CaGe<sub>2</sub>Zn<sub>3</sub> in C2/m, No. 12, (110) slab, 7.8 Å thin film by r²SCAN-L -> density of electronic states g(E) within roughly 0.2 eV on either side of the Fermi level 0.214 states/eV per atom